First-principles data

At the r2SCAN-L level, tetragonal Zn₂HgMg₂S₅ (I-4m2, tetragonal) (lattice fixed to that of Mg₂HgZn₂Se₅) shows a reciprocal of the direction-averaged inverse hole effective mass of 0.601 m₀.

At the MACE-MPA-0 (machine-learned potential) level, ZrVFe2Ir2Ga2 (P-4m2) shows a compression modulus of 178 GPa.